Simulation summary

| formula | symmetry | case | theory | calculated band-gap energy [eV] |
|---|---|---|---|---|
| YCl | - | sheet, two layers, turned 180°, Cl over Y | PBE | 0.0 |
| Al<sub>3</sub>Ga<sub>3</sub>P<sub>2</sub>As<sub>4</sub> | Pmn2<sub>1</sub> | 2 + 2 superlattice | r2SCAN+D3(BJ) | 1.8 |